formula, symmetry, system, theory, remark, result
YZnGa5, "P4/mmm, No. 123", "In atom occupying a Ga lattice site (11-fold site), substitution level 1/20", optPBE-vdW, -, density of states within about 0.4 eV of the Fermi energy 0.354 states/eV per atom
VNb2TaC4, "P4/mmm, No. 123", "W atom occupying a Nb lattice site, substitution level 1/8", vdW-DF-cx, "doubtful: the cells may differ in a second way, such as a distortion that only some of them made, so their differences needn't come from the stated change", density of states within about 0.4 eV of the Fermi energy 0.446 states/eV per atom
NbW3S7Se, "Cm, No. 8", "Sb atom occupying a S lattice site (site 4 of 7), substitution level 1/14", HSE06+D3(BJ), doubtful: it includes the strain energy of another functional's geometry, substitutional energy 2.74 eV
SrRh6Sb3As, "P-6m2, No. 187", "Ni atom occupying a Rh lattice site (11-fold site), substitution level 1/18", r²SCAN, -, substitutional energy 0.82 eV